DFT results

Ru (0001), bare, reaction Ru(dmbd)(CO)3 → Ru(dmbd)(CO)2* + CO* (Ru(dmbd)(CO)3 = tricarbonyl(2,3-dimethylbutadiene)ruthenium) at a full inhibitor layer of aniline (bound by aniline → C6H6N* + ½ H2; 1.9 per nm²), surface cell area 1.57 nm² | r2SCAN+rVV10 | reacting Ru-C distance at the transition state (shorter of two): 2.16 Å | reacting Ru-C distance at the transition state (longer of two): 2.40 Å